Computed values

| Compound | Symmetry | Theory | Remark | m<sub>e</sub>* [m0] |
|---|---|---|---|---|
| Gd<sub>3</sub>Sc<sub>3</sub>TeO<sub>12</sub> | R3, #146 | HSE06 | - | 0.82 |
| Al4GaN5 | Immm | r²SCAN | - | 0.55 |
| LuSbO<sub>3</sub> | R3m, #160 | GAM | - | 0.67 |
| FrRbCuAgTe<sub>2</sub> | C2/m, #12 | r²SCAN | - | 0.11 |
| MgLi<sub>2</sub>SnSe<sub>3</sub>Te | Cm, #8 | HSE06 | - | 0.25 |
| Cs<sub>3</sub>K<sub>2</sub>AuSb<sub>2</sub> | R-3m, #166 | PBEsol | - | 0.20 |
| Mg2HgZnTe4 | Pmm2 | PBEsol | - | 0.10 |
| InAl<sub>4</sub>AsSb<sub>4</sub> | R3m, #160 | r²SCAN | - | 0.10 |
| Na2V2Br5Cl | Amm2 | r2SCAN+rVV10 | not the ground state | 0.61 |
| Ca8SeSTe6 | Pmm2 | r²SCAN | - | 0.53 |
| Be<sub>4</sub>CdS<sub>5</sub> | I-4m2, #119 | PBEsol | - | 0.43 |
| RbCaSbCl<sub>6</sub> | P312, #149 | optB86b-vdW | - | 1.06 |
| BaAg<sub>2</sub>SnS<sub>2</sub>Te<sub>2</sub> | C2, #5 | r²SCAN | - | 0.51 |
| Ba<sub>2</sub>CdO<sub>3</sub> | Immm, #71 | LDA | - | 0.33 |
| SrRhO<sub>6</sub>I | P312, #149 | PBEsol | - | 1.13 |
| NaZnSb | P-6m2, #187 | r²SCAN | - | 0.37 |
| In5GaP5As | P3m1 | r²SCAN | - | 0.08 |
| CuAuAl2S4 | I-4 | mBJ | - | 0.27 |
| SrTiCl6 | R-3m | PBEsol | - | 3.02 |
| AlBAs<sub>2</sub> | P-4m2, #115 | r²SCAN | doubtful | 0.21 |
| CuCdScS<sub>3</sub> | Cm, #8 | PBEsol | - | 0.33 |
| LiBaSH | P4/nmm, #129 | PBEsol | - | 0.41 |
| Cs<sub>2</sub>Na<sub>2</sub>HfTe<sub>4</sub> | C222, #21 | rev-vdW-DF2 | doubtful | 1.22 |
| CaPtWO<sub>6</sub> | P312, #149 | TASK | doubtful | 3.26 |
| CdHgZn<sub>4</sub>Se<sub>6</sub> | P3m1, #156 | LDA | doubtful: the gap is so narrow that the bands may be inverted | 0.04 |
| LaInF<sub>6</sub> | R-3, #148 | r²SCAN | - | 0.78 |
| ZnSiS<sub>3</sub> | R-3, #148 | HSE06 | - | 0.54 |
| Cd5S2SeTe2 | R3m | r²SCAN | - | 0.10 |
| BSiPN<sub>4</sub> | R3, #146 | PBEsol+D3 | - | 1.50 |
| RbNaAsH | P3m1 | AK13 | - | 0.82 |
| Ba2Bi2O2Te3 | C2/m | LDA | doubtful | 0.24 |
| InHfF<sub>5</sub> | Imm2, #44 | PBEsol | - | 0.70 |